Simulation summary

TiWO4 (space group Cmmm) / DFT-PBE (remark: without LO-TO splitting) / top optical phonon 655 cm-1
orthorhombic Sr$_{2}$OCl$_{2}$ (space group Cmmm, no. 65) / DFT (r2SCAN) / volume 24.1 Å³/atom
HfZrO4 (space group P4/mmm) / DFT-PBEsol / energy of formation -3.57 eV/atom
monoclinic In$_{3}$AlP$_{4}$ (space group Cm, no. 8), uniaxially strained by -0.8% along [001] / CHGNet 0.3.0 (machine-learned potential) / energy relative to the unstrained cell 0.144 meV/atom / uniaxial stress, positive in tension -0.213 GPa
tetragonal BaPbHf$_{2}$O$_{6}$ (space group P4/mmm, no. 123) / DFT-PBEsol (remark: doubtful: it includes the strain energy of another functional's geometry) / energy of formation -2.96 eV/atom
hexagonal LaIr$_{3}$Ge$_{2}$ (space group P6/mmm, no. 191), uniaxially strained by +1.5% along [1$\bar{1}$00] / DFT-PBEsol / density of states within about 0.2 eV of the Fermi level 0.326 states/eV per atom / energy relative to the unstrained cell 3.298 meV/atom / uniaxial stress, positive in tension 3.983 GPa
rhombohedral ZnTiCO (space group R3m, no. 160), under biaxial strain of +1% in the (10$\bar{1}$0) plane / DFT-PBE (remark: without LO-TO splitting) / top optical phonon 714 cm-1
orthorhombic SnSrTi$_{2}$O$_{6}$ (space group Amm2, no. 38) / DFT-PBE (remark: doubtful) / hole mass (harmonic mean over directions) 1.153 m_e
cubic Cs$_{2}$InAlH$_{6}$ (space group Fm$\bar{3}$m, no. 225) / HSE03 / calculated band gap 0.75 eV
orthorhombic Ti$_{2}$TaVSi$_{4}$ (space group Pmmm, no. 47) / DFT (r2SCAN) / density of states within about 0.2 eV of the Fermi level 0.486 states/eV per atom
tetragonal Co$_{2}$Cu (space group I4/mmm, no. 139) / DFT-PBE / energy of formation 0.11 eV/atom
boron nitride (BN), atomically thin sheet, ε$_{biax}$ = +0.8% in plane / DFT-PBEsol / lowest optical phonon at the zone centre (negative if imaginary) 802.9 cm⁻¹